DFT results

According to r2SCAN+U, MnMg₂SbO₆ (P1) has a magnetic moment per atom of 0.00 μ_B/atom.